Calculated properties

r²SCAN predicts that monoclinic Ho<sub>5</sub>O<sub>4</sub>(TeO<sub>3</sub>)<sub>2</sub>Cl<sub>3</sub> (C2/m) has an E(VB) − E(VB−1) of 0.01 eV.
GW (G0W0@r2SCAN) predicts that monoclinic TlSmW<sub>2</sub>O<sub>8</sub> (C2/c) (remark: 4f levels left out) has a theoretical direct band gap of 5.37 eV, a QP weight at the VBM of 0.79, a renormalisation factor Z at the conduction-band minimum of 0.80, a theoretical band gap including spin-orbit coupling of 5.20 eV and a theoretical smallest direct gap including spin–orbit coupling (SOC) of 5.30 eV.
r²SCAN gives orthorhombic LiCu<sub>3</sub>O<sub>2</sub> (Ibam) a ΔE<sub>f</sub> of -0.9 eV per atom.
r²SCAN gives orthorhombic ordered PdGe<sub>0.5</sub>Si<sub>0.5</sub> (Pmc2<sub>1</sub>) a small-sphere absorption in water over the 400–700 nm range of 14 μm²/μm³ and a small-sphere absorption in water over the 700–1350 nm range of 6.8 μm²/μm³.